Computed values

According to PBEsol+DMFT, RhTaO4(001) in P2/c, no. 13 (5.1 Å thick film) has a maximum long-time d-shell magnetic moment in the paramagnetic phase of 0.025 μB and a maximum equal-time d-shell moment of 1.022 μB.
According to PBEsol+DMFT, Zn_Pt (next to 4 Co and 8 Pt) in CoPt3 in Pmmm, no. 47 (8.33% Zn-doped) has a maximum long-time d-shell magnetic moment in the paramagnetic phase of 1.487 μB and a maximum equal-time d-shell moment of 1.864 μB.